Computed values

crystal & case & theory & minimum bond distance r$_{min}$(Ru–Ru) [Å] & largest bond length d(Ru–Ru) [Å] & interatomic distance of the Ru-N bond (substrate to adsorbate) [Å] & interatomic distance of the Ru-Hf bond (substrate to adsorbate) [Å] \\
\hline
clean (0001) surface of ruthenium & surface Ru atom (bonded to 9 Ru, and to N and Hf of the adsorbate; 0.2 Å above the adsorbate-free surface's top heavy atom) beside intact adsorbed Hf(NMe2)4, θ = 0.99 nm⁻² & r2SCAN+rVV10 & 2.63 & 2.88 & 2.24 & 2.85 \\